Simulation summary

Crystal & Case & Theory & Remark & Log10 of the reaction probability per collision from the gas (300 °C, if the layer doesn't block it) \\
\hline
MoO$_{2}$Br$_{2}$* → MoO$_{2}$Br* + Br* on Mo(110) already carrying 5.3 × 10¹⁴ H adatoms/cm² & 1.12 nm² cell & harmonic transition-state theory on r2SCAN+rVV10//rev-vdW-DF2 & the same calculation in rev-vdW-DF2 missed its lab check on clean surfaces' barriers; may be too fast, as any rise to the separated fragments isn't counted & 0.0 \\
the reaction HCOOH* → HCO* + OH* on Ru(10-15) precovered with 0.6 cymene per nm² & 1.69 nm² cell, cymene: p-cymene & harmonic transition-state theory on rev-vdW-DF2 & this method missed its lab check on clean surfaces' barriers; the search may have missed a lower arrangement of the layer; any barrier to entering the layer is left out & 0.0 \\